Experiment gives GaAs (zinc-blende, F-43m) a surface energy of 0.86 J/m² ((110) face). Calculations on the (21-30) facet of wurtzite gallium(III) arsenide (#186) with r²SCAN yield a surface energy of 0.64 J/m².

Calculations on BaCo2B2 (#139) with r²SCAN yield a volume of 14.9 Å³ per atom.

With r²SCAN, we obtain for In3Hf6N4 (#187) a density of 11.88 g/cm³, an energy above competing phases of 79 meV/atom, a cohesive energy of 6.18 eV/atom and a states at Fermi level of 0.54 per eV per atom.

Calculations on interstitial Cu in Sr2ZrSnO6 (P21/c) with the study of a defect (r2SCAN, against HSE06's band edges) yield a defect's formation energy in mid-gap, under the growth that favours it of 3.29 eV and a mid-gap cost of interstitial Cu from its element of 3.29 eV.

With r²SCAN, we obtain for Ga3GeS4 (#156) a density of 3.69 g/cm³, an energy above competing phases of 190 meV/atom, a cohesive energy of 3.54 eV/atom and a states at Fermi level of 0.22 per eV per atom.

With r2SCAN+U, we obtain for Mg30ZnFeO32 (#123) a volume of 9.3 Å³ per atom.

Calculations on Ti3WC4 (#186) with r²SCAN yield a shear modulus of 215 GPa and a Young's modulus of 521 GPa.

With r²SCAN, we obtain for the (22-1) facet of iron(III) antimonate (#13) a surface energy of 1.09 J/m².